DFT results

1. hexagonal La2PdSb2 [P6_3mc]: r2SCAN+rVV10 elastic stiffness constant C11 126 GPa, elastic stiffness constant C12 71.2 GPa, elastic stiffness constant C13 47.6 GPa, elastic stiffness constant C33 90.2 GPa, elastic stiffness constant C44 43.0 GPa
2. orthorhombic Zr3Rh2PdIn2Al [Amm2]: r2SCAN elastic stiffness constant C44 57.0 GPa, elastic stiffness constant C55 74.7 GPa, elastic stiffness constant C66 74.6 GPa